First-principles data

[DFT-PBEsol] ZrC12 (space group Fm-3m): ρ = 4.308 g/cm³, ⟨dNN⟩ = 1.546 Å, lattice parameter a = 7.133 Å, average nearest-neighbor distance at the 5-coordinate C site = 1.726 Å
[DFT-PBEsol] YCl3 (space group P63/m): ρ = 3.521 g/cm³, ⟨dNN⟩ = 2.750 Å, lattice parameter a = 7.335 Å, lattice constant c = 3.952 Å, average nearest-neighbor distance at the 9-coordinate Y site = 2.805 Å [experiment: YCl3 (C2/m): density 2.67 g/cm³]